Pd7Ag3 (space group C2/m), nonmagnetic calculation | r2SCAN meta-GGA | density: 11.41 g/cm³ | cohesive energy: 3.76 eV/atom | states at Fermi level: 1.052 per eV per atom